DFT results

With r2SCAN ΔSCF on r2SCAN+rVV10 geometries, we obtain for a surface Ni atom (bonded to 5 Si, and to I of the adsorbate; level with the adsorbate-free surface's top heavy atom) beside reacted SiH2I2 (split into SiH2 (on Ni and Si), I (on Ni) and I (on Si)) on bare NiSi(010), in the setting Pnma, whose b is the shortest axis (coverage 0.89 per nm²) (remark: its lab check passed, but had no case like this; the thin slab distorts; the surface is metastable, as it has a lower form; its calibration, in a metal, may not carry over; other products may be lower) a Ni 2p3/2 BE (vs. E_F, one-point calibration to experiment) of 852.67 eV.
With PBEsol ΔSCF on r2SCAN+rVV10 geometries, we obtain for a surface Ni atom (bonded to 6 Al and 4 Ni, and to C of the adsorbate; 0.1 Å below the adsorbate-free surface's top heavy atom; one of 2 alike) beside reacted ZnMe2 (split into CH3Zn (on Al and Ni) and CH3 (on Al and Ni)) on clean NiAl(110) surface (surface coverage 1.08 nm⁻²) (remark: its lab check passed, but had no case like this; other products may be lower) a Ni 2p3/2 BE (vs. E_F, one-point calibration to experiment) of 852.60 eV and a XPS chemical shift of Ni 2p3/2 from the substrate component of -0.27 eV.